## ScYNa2S4 (#10)
LDA results
volume: 20.1 Å³/atom

## W3Ta2Mo7 (Immm)
r2SCAN results
volume: 16.0 Å³/atom

## MgCa2S3 (Immm)
HSE06 results
calculated band gap: 3.62 eV

## VAg3Te4 (#215), +2% biaxial strain parallel to (110)
HSE06 results
calculated smallest direct gap: 1.433 eV
energy relative to the unstrained cell: 2.348 meV/atom
mean in-plane stress, positive in tension: 0.548 GPa

## Al3BN4 (P-43m), +1% biaxial strain in the (110) plane
r2SCAN+D4 results
volume: 9.3 Å³/atom

## stannite-type CuMn2InSe4 (I-42m), -2.25% biaxial strain in the (001) plane
SevenNet-0 (machine-learned potential) results
volume: 25.3 Å³/atom

## NbIr5Al4 (P4/mmm)
BEEF-vdW results
formation energy: -0.91 eV/atom

## Cu2VYTe4 (#10)
HSE06 results
remark: doubtful
calculated band gap: 0.38 eV

## AuAgICl (#8)
SevenNet-0 (machine-learned potential) results
shear modulus (Hill average): 2.02 GPa
Young's modulus (Hill average): 5.42 GPa
Poisson's ratio (Hill average): 0.345
longitudinal speed of sound in a polycrystal: 1.270 km/s
transverse speed of sound in a polycrystal: 0.617 km/s
elastic Debye temperature: 62.15 K

## ZrGeO4 (I41/a), +4.5% biaxial strain in the (001) plane
PBEsol results
energy relative to the unstrained cell: 55.12 meV/atom
mean in-plane stress, positive in tension: 17.52 GPa

## InIr2Sr2Si (#99)
PBEsol results
elastic constant C33: 53.88 GPa
elastic constant C44: 27.81 GPa
Drude plasma energy (mean over directions): 3.114 eV
Drude plasma energy (in the basal plane): 3.054 eV
Drude plasma energy (along c): 3.229 eV
resistivity times mean free path, ρλ (mean over directions): 22.15 10⁻¹⁶ Ω m²

## TaNbMn (Imma)
HSE06 results
remark: doubtful: it relaxed to a cell whose proportions differ from the given one's by over 8%
volume: 16.9 Å³/atom